Computed values

compound; space group; system; functional; remark; result
Ru(0001) with one hcp-bound O atom per four top-layer Ru atoms (2×2 periodicity); -; "Cl atom (in Cl3MoO; bonded to Mo, and to Ru of the surface; one of 2 alike) of reacted MoOCl4 (split into Cl3MoO (on O and Ru) and Cl (on Ru)), at a coverage of 0.99/nm²"; RPBE ΔSCF on r2SCAN+rVV10 geometries; "not checked against measurements; other products may be lower"; Cl 2p3/2 CLS vs. Mo-bonded Cl in gas-phase MoOCl4 (WF of the adsorbate-free surface added) -2.31 eV
amorphous SiO2 with 4.1 OH per nm²; -; "reaction O-[C3H9Si]* + MoOF4 → O-MoOF3* + [C3H9Si]F at a full inhibitor layer of (dimethylamino)trimethylsilane (bound by SiMe3(NMe2) + H* → SiC3H9* + C2H7N; 2.8 per nm²), 1.45 nm² cell, gas at 10 Pa"; transition-state theory on ωB97M-V//r2SCAN+rVV10; "not checked against measurements; an unconfirmed saddle; one patch of a glass that a learned potential made; the separated products may be too high; the slab has a lower form; with estimated vibrations"; "lg(r_net / s⁻¹) per site, competing pathways excluded, T = 250 °C -6.7; lg(r_net / s⁻¹) per site, competing pathways excluded, T = 400 °C -5.4; lg(r_net / s⁻¹) per site, competing pathways excluded, T = 550 °C -4.5"
H-precovered 4H-SiC(000-1) surface with bilayer steps, bare only where the reaction needs open sites; -; "reaction SiH2Cl2(g) → SiHCl2* + H* (dissociative adsorption; SiHCl2 goes to the Si atom and H to the C atom) at an atom of a step's edge and the lower terrace's nearest (bare Si and bare C), lateral cell area of 2.62 nm²"; RPBE//r2SCAN+rVV10; not checked against measurements; "adsorption energy before reaction, E(adsorbed) − E(separated) 0.17 eV; energy of the product relative to the separated reactants -2.68 eV"
Nb3Bi2S6; P63/mcm, #193; r2SCAN-optimized geometry; r2SCAN + spin-orbit coupling; -; "ρ₀λ product along a (constant mean free path approximation) 33.8 ×10⁻¹⁶ Ω m²; (ρ₀λ)_c, constant mean free path 60.1 ×10⁻¹⁶ Ω m²; ratio λ/⟨σ⟩ of mean free path to direction-averaged conductivity (constant λ) 39.6 ×10⁻¹⁶ Ω m²"
clean m-HfO2(-111); -; "F atom (in F3Si; bonded to Si, and to Hf of the surface) of reacted SiF4 (split into F3Si (on Hf and O) and F (on Hf)), at a coverage of 0.76/nm²"; PBEsol ΔSCF on r2SCAN+rVV10 geometries; "not checked against measurements; other products may be lower"; F 1s XPS chemical shift referenced to the F atom bonded to Si in the free SiF4 molecule -1.62 eV
adsorbed SiH2F on Si/Ti-terminated Ti5Si3(0001); -; -; rev-vdW-DF2; "this method missed its lab check; the program warned about an electronic state"; E_f [HF(g)/SiH4(g)/H2(g) reference] -3.25 eV
amorphous AlOF; -; reaction Al* + 3 F* + 3 Si(CH3)3(OCH3)(g) → Al vacancy + Al(OCH3)3(g) + 3 SiF(CH3)3(g) at a top Al atom (originally bonded to 4 F and 2 O), in a rebuilt form of the surface, 1.39 nm² cell; HSE06-D3(BJ)//r2SCAN+rVV10; "r2SCAN+rVV10 missed its lab check on which materials etch; one site of one small amorphous model"; ΔE_overall per atom removed 5.22 eV
amorphous SiOCN with 11% H (modelled as Si40O40N18C10H14); -; reaction Si-O + NH3 → Si-NH2 + H-O of one molecule with one Si-O bond, at one 1.63 Å bond picked as typical, with the attacked Si bonded to 1 O, 2 N and 1 C, and the leaving O to 2 Si at an angle of 114° to the bond; r2SCAN+rVV10; the glass is a bond-switching model; "change in zero-point energy on forming the prereaction complex from the gas-phase molecule and the empty glass 0.09 eV; zero-point vibrational energy (ZPVE) correction to the saddle-point energy relative to the free molecule and the gas-free glass 0.01 eV; ΔZPE of reaction (vs. free molecule + bare glass) 0.11 eV"
PhSH adsorbed on hydroxylated α-Al2O3(0001), with 15.3 bridging OH per nm²; -; intact molecule, surface coverage 0.73 nm^-2; r2SCAN+rVV10; -; "substrate deformation energy E_def,sub 0.05 eV; E_def(adsorbate) 0.05 eV; adsorbate-slab interaction energy, excluding deformation energies -0.87 eV; change in nonlocal dispersion energy on adsorption -0.41 eV"
surface-hydroxylated m-ZrO2(-111) (4.5 OH_br/nm²); -; "C atom (in C9H17N2O3Zr; bonded to H, 2 C and Zr; C-C 1.39 to 1.41 Å, C-Zr 2.55 Å) of the adsorbed product of the step O-Zr(C5H5)(NMe2)2* + O3 → O-Zr(NMe2)2(C5H5O3)* (earlier: ZrCp(NMe2)3 binds at O-H and loses NMe2 as HNMe2), at a coverage of 0.75/nm²"; r2SCAN ΔSCF on r2SCAN+rVV10 geometries; "not checked against measurements; the product may have lower forms"; "core-level C 1s binding-energy shift (relative to C bonded to H, 2 C and Zr in gaseous ZrCp(NMe2)3) -0.16 eV; initial-state part of the C 1s shift (relative to C bonded to H, 2 C and Zr in gaseous ZrCp(NMe2)3) 0.70 eV; final-state (screening) part of the C 1s shift (relative to C bonded to H, 2 C and Zr in gaseous ZrCp(NMe2)3) -0.86 eV"
CeO2; Fm-3m, #225; cleavage along the (111) plane, cubic fluorite phase, cleavage between two adjacent O planes spaced 1.57 Å apart; HSE06 on r2SCAN geometries; not checked against measurements; ideal work of separation to form two surfaces relaxed with (1×1) periodicity 1.653 J m⁻²
gas-phase reaction Hf(MeCp)(OiPr)3 → Hf(MeCp)(OiPr)2 + OiPr; -; -; a collision-limit estimate on ωB97M-V//PBE0-D3(BJ); not checked against measurements; "upper limit of log10 k∞ (k∞ in s⁻¹) at 200 °C -32.6; upper limit of log10 k∞ (k∞ in s⁻¹) at 300 °C -23.4; upper limit of log10 k∞ (k∞ in s⁻¹) at 400 °C -16.9"
F on O's site in amorphous Ga-Zn oxide (Ga:Zn = 2:1); -; at an O site originally bonded to Ga at 1.86 Å, Ga at 1.92 Å, Ga at 2.02 Å; DFT-HSE06; "a learned potential made the glass; not checked against measurements; one site in one model"; "energy of the oxygen vacancy filling reaction with half a molecule of F2 (defect charge 0 unfilled and +1 filled, Fermi level at the conduction band minimum, negative if favoured) -4.37 eV; energy of the oxygen vacancy filling reaction with half a molecule of F2 (defect charge +2 unfilled and +1 filled, Fermi level at the conduction band minimum, negative if favoured) -4.76 eV"
gaseous HfBr(NMe2); -; name: bromo(dimethylamido)hafnium; ωB97M-V//ωB97X-D3(BJ); the spin-orbit correction may lower a closed shell slightly too much; spin multiplicity of the ground state 1
InF3 surface with (01-12) orientation; -; reaction InCl2* + F* + SiCl4(g) → InCl3* + SiFCl3(g) at a top In atom (originally bonded to 6 F), A = 1.17 nm² per surface cell; r2SCAN+rVV10; "not checked against measurements; a state may be metastable"; reaction energy ΔE for taking up the ligand -0.44 eV
Mo; Im-3m, #229; phosphorus atoms randomly occupying molybdenum lattice sites, concentration of 6.0 per 100 host sites; DFT-PBEsol; -; "RMS atomic displacement from lattice sites 0.05 Å; largest principal strain against the perfect crystal at equal volume (in any cell, uncertain by up to 2 points) 0.3 %"
Cl2 adsorbed on the bare (111) facet of Cu; -; coverage 1.14 per nm², reacted: split into 2 × Cl (on Cu), 1 Cl-Cl bond opened; r2SCAN+rVV10; -; change in nonlocal dispersion energy on adsorption -0.31 eV
Ni3Si; Pm-3m; N trapped at a vacancy of Si; RPBE on rescaled r2SCAN geometries; not checked against measurements; "log10 of the vacancy-to-host-atom ratio at which half of the nitrogen is trapped at 100 °C -15.9; log10 of the vacancy-to-host-atom ratio at which half of the nitrogen is trapped at 400 °C -9.5; log10 of the vacancy-to-host-atom ratio at which half of the nitrogen is trapped at 800 °C -6.6"
Si-I; -; C-vacancy complex (V_Si–C_Si), charge +1, spin 1/2, about C3v symmetry, nucleus: C with 3 Si at 1.91 Å, part of the defect and with the most spin; DD-PBE0 on HSE06 geometries; sensitive to the k-mesh; "carbon-13 contact hyperfine coupling 48.5 MHz; dipolar ¹³C hyperfine coupling constant T (A∥ = a_iso + 2T) 39.8 MHz; N↑ − N↓ in the atom's Voronoi cell 0.449 electrons"
sodium in place of an titanium atom in amorphous Ti42Si8N50; -; mean of the per-site values; DFT-r2SCAN; "not checked against measurements; a learned potential made the glass; other atoms move most in some hops; some hops don't start from their lowest state; sites were chosen for an easy hop of the host's atom"; activation barrier for a jump into an adjacent vacant Ti site 0.30 eV
TS for the abstraction RhCl(CO)2 + CH3 → Rh(CO)2 + CH3Cl in the gas phase; -; S = 1/2 pathway; ωB97X-D3(BJ); -; "imaginary frequency magnitude 678 cm⁻¹; Rh–C bond length (additional bond between the reactants) 2.41 Å; Mayer bond order (MBO) of the additional Rh–C bond linking the reactants 0.32; sum of Hirshfeld atomic charges Σq over the fragment from reactant 1 -0.11 e; net spin population (α − β) on the first reactant moiety 0.79"
GaInZnO4; R3m, #160; Zr atom occupying a Ga lattice site, ordered structure, +1 charge state; DFT-PBEsol; its small supercell probably lowers the symmetry; "interatomic separation r(Zr-O) for the 3 O atoms closest to Zr 1.99 Å; radial force constant k_r between Zr and each of its 3 nearest O neighbours 14.2 eV/Å²; separation between zirconium and its 4th closest neighboring oxygen atom 2.07 Å; spring constant along the line from zirconium to the 4th closest oxygen atom 7.0 eV/Å²; separation between zirconium and its 5th closest neighboring oxygen atom 2.07 Å; spring constant along the line from zirconium to the 5th closest oxygen atom 7.5 eV/Å²"
gas-phase reaction SiCl3OH → SiCl2O + HCl; -; -; ωB97M(2)//ωB97M-V; "the same calculation in ωB97M-V missed its lab check on main-group barriers; the saddle lies below the separated products"; activation enthalpy at 298 K (one step) 248.7 kJ/mol
zinc-blende BP; F-43m; interstitial Si, neutral; PBEsol (partly with r2SCAN force constants) + T-matrix; "not checked against measurements; from a small supercell, whose images affect the defect strongly"; resonant frequency of phonon–defect scattering 4.8 THz
N-covered Al3Ti(110) surface with Al termination (atomic N adlayer); -; lateral cell area: 1.4 nm²; rev-vdW-DF2; "not checked against measurements; lies above a mixture of thinner and denser layers in rev-vdW-DF2"; "average formation energy per adsorbate at a coverage of 2.1 nm⁻², relative to gas-phase N2 -1.40 eV; average formation energy per adsorbate at a coverage of 4.3 nm⁻², relative to gas-phase N2 -1.30 eV"
ZrSi2; Cmcm, #63; Zr interstitial; r2SCAN + dilute-defect thermodynamics; "not checked against measurements; a host atom left its site as it relaxed"; effective E_f of the defect in stoichiometric material at low T 6.38 eV
gaseous HfMe; -; name: methylhafnium; ωB97M-V//ωB97X-D3(BJ); "not checked against measurements; more diffuse functions might bind the anion more; the ion is at best metastable"; "EA (adiabatic) -0.02 eV; first VDE of the corresponding monoanion 0.02 eV"
reaction HONO(g) → N(OH)(g) + O(g); -; parent molecule: nitrous acid; CCSD(T)//ωB97X-D3(BJ); not checked against measurements; ΔE_diss(0 K) 5.44 eV
wurtzite-type AlN with lutetium substituted on 41.7% of the cation sites; -; stress-free, Al28Lu20N48 SQS supercell, one configuration, monodomain; DFT-PBEsol; the same calculation in r2SCAN+rVV10 missed its lab check; "piezoelectric tensor component d33 29.6 pm/V; piezoelectric tensor component d31 -11.7 pm/V; piezoelectric tensor component d15 -3.6 pm/V; d33,f (clamped film, along c) 13.20 pm/V"
the gas-phase dissociative electron attachment e⁻ + SO2 → SO + O⁻; -; -; ωB97M-V//ωB97X-D3(BJ); not checked against measurements; thermodynamic threshold energy at 0 K 4.05 eV
Ni/Si-terminated NiSi(111) with one Si atom 2.5 Å below the surface replaced by I; -; shortest axis b, longest axis c; rev-vdW-DF2; -; "height of I relative to the top atomic plane of the clean surface -2.28 Å; Δr(I) relative to the lattice site 0.23 Å; shortest I–Ni distance 2.48 Å; shortest I–Si distance 2.94 Å; net charge on iodine (Bader partitioning) 0.05 e; largest atomic displacement in the host lattice 0.44 Å"
neutral Ni atom interacting with a neutral In atom in vacuum; -; unrestricted formalism, lowest electronic state obtained; scalar-relativistic r2SCAN; -; "N↑ − N↓ at 1.3 Å separation 1; N↑ − N↓ at 1.4 Å separation 1; N↑ − N↓ at 1.5 Å separation 1; N↑ − N↓ at 1.6 Å separation 1; N↑ − N↓ at 1.8 Å separation 1; N↑ − N↓ at 2 Å separation 1"